r²SCAN gives Na2AgF4 [No. 14] a formation energy of -2.29 eV per atom. r²SCAN gives K2B4O5(OH)4·H2O [No. 2] a shear modulus of 14 GPa and a Young's modulus of 37 GPa. r²SCAN predicts that Tm2Ni2In [No. 65] (remark: 4f moments left out) has a net magnetic moment of 0.00 μB per atom. r2SCAN+rVV10 gives Ce3CuSi2 [Pnma] a shear modulus of 45 GPa and a Young's modulus of 106 GPa. r²SCAN gives a LaHf3N5(001) slab [No. 63] a surface energy of 1.59 J/m². r2SCAN+rVV10 gives AlSb2Te2Br4 [No. 2] a formation energy of -0.71 eV per atom. r²SCAN gives a V5Ge3B(0001) slab [No. 193] a work function of 3.79 eV. r2SCAN+rVV10 predicts that TbO(NO3) [P-421m] has a volume of 12.5 Å³ per atom. HSE06 predicts that La12Y11GaO24(O2)12 [No. 8] has a calculated band gap with spin-orbit coupling of 5.10 eV. r²SCAN predicts that a hexagonal antiperovskite Ba3BiN(10-11) slab (remark: may be polar) has a surface energy of 0.51 J/m². r2SCAN+rVV10 predicts that a Bi2AsS(10-11) slab [No. 166] has a work function of 4.25 eV. r²SCAN gives Sc2OsGa [No. 123] a shear modulus of 72 GPa and a Young's modulus of 179 GPa. r²SCAN predicts that Ta4Ni3 [No. 191] has a calculated band gap of 0.00 eV. HSE06+D3 gives InO(OH) [No. 31] a formation energy of -1.50 eV per atom. r²SCAN gives YMnIr [P1] a density of 10.27 g/cm³, a cohesive energy of 5.46 eV/atom and a states at Fermi level of 0.674 per eV per atom. rev-vdW-DF2 predicts that TlAsO2 [Cc] has a net magnetic moment of 0.00 μB per atom. r²SCAN predicts that interstitial Cl in Hf3C2O [C2/m] (remark: with one O atom pushed out of its site) has a volume that one added Cl atom takes up of 21.8 Å³. r2SCAN+rVV10 predicts that BaAs2Se4 [No. 14] has a volume of 27.6 Å³ per atom. r²SCAN predicts that interstitial He in Sr2GdRuO6 [P21/c] has a binding energy of one added He atom of -1.27 eV, a volume that one added He atom takes up of 3.8 Å³ and a change of the cell's net moment with one He atom added of 0.00 μB. r²SCAN gives a LiBa4CuO4(CO3)2(105) slab [No. 121] (remark: may be polar) a surface energy of 0.76 J/m². RPBE predicts that a Pd7Au4Cd(101) slab [No. 2] has a surface energy of 0.88 J/m². r²SCAN gives Y4AsTe3 [No. 65] a shear modulus of 37 GPa and a Young's modulus of 93 GPa. RPBE gives the (11-21) surface of CePdSn [P-62m] an adsorption energy of O by RPBE of -1.93 eV, an adsorption energy of CO by RPBE of -1.02 eV and an adsorption energy of O less that of CO by RPBE of -0.908 eV. Experimentally, Cd0.75Hg0.25Te (alloy, F-43m) has an optical gap of 1.15 eV (film, electrodeposited as x = 0.72, annealed at 300 C with Hg loss, optical absorption). HSE06 predicts that HgCd3Te4 [No. 115] has a calculated band gap of 1.11 eV.